First-principles data

RbC$_{2}$N$_{2}$Br (space group C2/m, no. 12) by GGA-PBEsol => average distance from the Rb site to its 6 nearest neighbors 3.009 Å